La10Sn3P3 (lanthanum tin phosphide) in P-62m; r²SCAN; real part of the dielectric function at 633 nm: 2.6; absorptive part ε2 of the complex permittivity for 633 nm light: 15
Sr2RhAu intermetallic in P21/m; r²SCAN; real part of the dielectric function at 633 nm: 1.1; absorptive part ε2 of the complex permittivity for 633 nm light: 15